First-principles data

| compound | symmetry | theory | result |
|---|---|---|---|
| Pb3MgGeTe5 | R3m | PET-OMat-S (machine-learned potential) | cell volume per atom 31.9 Å^3/atom |
| Co9NiIr2 | P-62m | r2SCAN+rVV10 | cell volume per atom 11.3 Å^3/atom |
| Ca2In4SO7 | R3m | HSE06 | calculated minimum direct energy gap 2.684 eV |
| ordered Al2As0.5Sb0.5Bi | P2/m | r2SCAN+SOC | calculated energy band gap 0.00 eV |